Calculated properties

We ran r²SCAN+rVV10 on CdHg3SSe3 in Pm, no. 6 and found that its energy of mixing from Cd4SSe3 and Hg4SSe3 in the Pm structure is 3.029 meV/atom.